compound, space group, system, theory, remark, bulk modulus [GPa], observed
In6GaN2As5, R3m, -, PET-MAD-S 1.6 (machine-learned potential), -, 69, -
YbMg2Sb2, P-3m1, -, PET-OMat-S (machine-learned potential), doubtful: it relaxed to a cell whose proportions differ from the given one's by over 8%, 51, -
Fe2PtPdNi4, Amm2, -, PET-OMat-S (machine-learned potential), -, 166, -
BaNbMnP2, I-4m2, -, SevenNet-0 (machine-learned potential), -, 68, -
In4NP3, R3m, -, GFN1-xTB (tight binding), -, 65, -
CdCl2-type MnCl2, R-3m, on the lattice of CdCl2, rev-vdW-DF2, -, 12, unstrained MnCl2 (R-3m): bulk modulus 17.8 GPa
Mg2Zn5O7, Cm, -, rigid-ion Morse (force field), -, 142, -
Pd2PSb2I, P21, -, PET-OMat-S (machine-learned potential), -, 78, -